DFT results

## MnAlB [C2/m], (010) surface, 7.3 Å film
PBEsol+DMFT results
calculated band gap: 0.0 eV

## In3Ga5Se4S4 [#156], iodine dopant on a selenium site (site 4 of 4), 1 out of 12
rVV10 results
calculated energy separation between the highest filled and lowest empty states: 0.000 eV

## BaSr7Ti8O24 [#221], neutral vacancy on the strontium sublattice (site 3 of 3), 40-atom supercell, referenced to the pure elements
rSCAN results
remark: doubtful: it includes the strain energy of another functional's geometry
E_form: 9.6 eV

## ZrTaC2, thin film exposing the (010) face, thickness ~9 Å, W replacing the outermost Ta atoms
LDA results
DOS near EF (about ±0.2 eV): 0.298 states/eV per atom